Simulation summary

- the reaction CHCCHC* → CHCCH* + C* on Rh(100): rev-vdW-DF2 r‡(C–C), breaking bond 1.89 Å, modulus of the imaginary harmonic frequency of the transition structure on a rigid slab 313 cm^-1, net adsorbate charge at the transition state from Bader analysis -0.77 e, ZPE correction to E_a,fwd -0.06 eV
- the reaction CCHCHC(C)C* → CCHCHCC* + C* on Ir(211) precovered with 3.7 O per nm², 1.09 nm² cell: rev-vdW-DF2 (remark: the layer rearranges into a higher form than its reference, and a lower one may exist) r‡(C–C), breaking bond 2.38 Å, modulus of the imaginary harmonic frequency of the transition structure on a rigid slab 258 cm^-1, net adsorbate charge at the transition state from Bader analysis -1.00 e, ZPE correction to E_a,fwd -0.10 eV
- scission of surface-bound CCHCH2CHCCHCHCO into surface-bound CHCHCCHCH2CHC and CO on Pt(111): rev-vdW-DF2 r‡(C–C), breaking bond 1.99 Å, modulus of the imaginary harmonic frequency of the transition structure on a rigid slab 508 cm^-1, net adsorbate charge at the transition state from Bader analysis -0.29 e, ZPE correction to E_a,fwd -0.09 eV
- CCHCC(ads) → CHCC(ads) + C(ads) on the mixed Al/Cu-terminated θ-CuAl2(101) surface: rev-vdW-DF2 (remark: the surface itself rearranges) r‡(C–C), breaking bond 2.23 Å, modulus of the imaginary harmonic frequency of the transition structure on a rigid slab 305 cm^-1, net adsorbate charge at the transition state from Bader analysis -4.24 e, ZPE correction to E_a,fwd -0.07 eV